DFT results

formula & space group & system & theory & remark & result \\
\hline
Fr2CsHF2 & C2/m & - & PBEsol & - & static dielectric constant 10.8 \\
Hf1 K2 O6 Te1 & Fm-3m & uniaxial [001] strain of +1.2% & SevenNet-l3i5 (machine-learned potential) & - & V/N 13.3 Å^3/atom \\
Ag1 Ga1 Zn5 & P4/mmm & - & HSE06 & doubtful & electronic density of states near the Fermi level (within about 0.2 eV) 0.270 states/eV per atom \\
Al5 As1 Sb4 & Imm2 & - & PET-MAD-S 1.6 (machine-learned potential) & - & E$_{form}$ -0.32 eV per atom \\
Bi1 Fe2 Na1 O6 & R3 & - & r2SCAN & - & V/N 10.9 Å^3/atom \\
YBi3O4Se2 & Amm2 & +1% biaxial strain in the (001) plane & HSE06 & - & calculated bandgap energy 2.01 eV \\
Cu1 In1 & P6$_3$/mmc & 20 GPa & AM05 & - & V/N 15.6 Å^3/atom \\
Zn4GeSe5 & I4 & - & vdW-DF2 & - & V/N 23.9 Å^3/atom \\
Pt1 S6 Sn1 Ti1 & P3m1 & - & optB88-vdW & - & E$_{form}$ -0.86 eV per atom \\
CsCl-type RhIn & - & +1.6% (110) biaxial strain, out-of-plane dimension fixed & PBEsol & - & electronic density of states near the Fermi level (within about 0.2 eV) 0.628 states/eV per atom; ⟨v$_F$⟩ 3.940 10⁵ m/s; E(ε) − E(0) 9.478 meV per atom; half-trace of the in-plane stress tensor (compression negative) 5.572 GPa \\
Al1 Sr2 Zn1 & R3m & - & PET-OMat-S (machine-learned potential) & - & lowest optical-branch frequency at the BZ center (negative for an imaginary mode) 64.11 1/cm \\
Ti4Cr & I4/m & -1.5% biaxial strain in the (001) plane & PBEsol & - & lattice parameter a 6.978 Å; lattice constant c 3.104 Å; calculated density 5.350 g cm⁻³; average nearest-neighbor distance 2.546 Å; distance from chromium to the closest atom in its first coordination shell 2.546 Å; longest Cr bond length in the first coordination shell 2.546 Å \\